First-principles data

At the LDA level, NaAlSe2 (I-42d) shows a max. Γ phonon freq. (computed cell) of 392.2 cm⁻¹.

According to MACE-MPA-0+D3(BJ) (machine-learned potential), Ca3ZnTa4N4O8 (P-42m) has a max. Γ phonon freq. (computed cell) of 946.6 cm⁻¹.

At the PET-MAD-S 1.6 (machine-learned potential) level, ordered Zr3Mo0.5W1.5 (Amm2) shows a max. Γ phonon freq. (computed cell) of 191.1 cm⁻¹ and an enthalpy of mixing ΔH_mix from the I4/mmm end members Zr3W2 and Zr3Mo2 of 2.199 meV atom⁻¹.

At the MACE-MPA-0 (machine-learned potential) level, Cs2LiAgBrCl3 (Pmm2) shows a max. Γ phonon freq. (computed cell) of 376.8 cm⁻¹.